At the PBEsol level, AuPdTi (space group I4mm) shows a density of states within about 0.2 eV of the Fermi level of 0.511 states/eV per atom, a mean Fermi velocity of 3.678 10⁵ m/s, a shear modulus (Hill average) of 53.72 GPa, a Young's modulus (Hill average) of 147.0 GPa, an elastic constant C11 of 211.8 GPa and an elastic constant C12 of 193.0 GPa.
At the PET-MAD-S 1.6 (machine-learned potential) level, Au2CaSr (space group Fm-3m) shows a bulk modulus of 47 GPa.
At the MS2 level, AlCaLi2S4 (space group I-42m) shows a density of states within about 0.2 eV of the Fermi level of 0.816 states/eV per atom.
At the HSE06 level, AgAu2In2Sn (space group P-4m2) shows a lowest optical phonon at the zone centre (negative if imaginary) of 39.77 cm⁻¹.
According to PET-OMAD-S (machine-learned potential), AsC2GeZr4 (space group P-6m2) (remark: without LO-TO splitting) has a highest zone-center phonon frequency of 550 cm-1.
According to r²SCAN+rVV10, GeSbSe3 (space group R3m) has an elastic constant C33 of 37.76 GPa, an elastic constant C44 of 5.83 GPa and a Poisson's ratio (Hill average) of 0.372.
According to r2SCAN, ZnNbF6 (space group P312) has a formation energy of -2.9 eV/atom.
At the HSE06 level, CdF6KY (space group P312) shows a formation energy of -3.3 eV/atom.
At the MGGAC level, Sr2ZnO2Br2 (space group C2/m) (+0.5% biaxial strain in the (100) plane) shows a calculated band gap of 4.7 eV.
According to r2SCAN, BGa3P4 (space group Amm2) has a formation energy of -0.3 eV/atom.
According to HSE06, Ca2F2Li2SeTe (space group P4mm) has a calculated smallest direct gap of 3.128 eV, a hole mass (harmonic mean over directions) of 0.578 m_e, a shear modulus (Hill average) of 28.01 GPa, a Young's modulus (Hill average) of 70.65 GPa, an elastic constant C11 of 103.7 GPa and an elastic constant C12 of 19.09 GPa.
According to PBEsol, AgBrCl2Pb (space group Pm) (remark: doubtful) has a lattice constant c of 7.155 Å, a mean distance to the nearest neighbour of 2.677 Å and a mean distance from Br to its nearest neighbour of 2.822 Å.
At the PBEsol level, NbO6SnTa (space group Cm) (+0.5% equibiaxial strain in (001)) shows an energy relative to the unstrained cell of 0.459 meV/atom and a mean in-plane stress, positive in tension of 1.016 GPa.
According to PBEsol+D3(BJ), CsSbCl6 (space group R-3) has a calculated smallest direct gap of 2.119 eV.
According to HSEsol, KLiNaTe4V (space group I-4) has a calculated smallest direct gap of 1.201 eV.
According to Stillinger-Weber (force field), Cd2S3Se3Zn4 (space group P3m1) has a lowest optical phonon at the zone centre (negative if imaginary) of 41.37 cm⁻¹.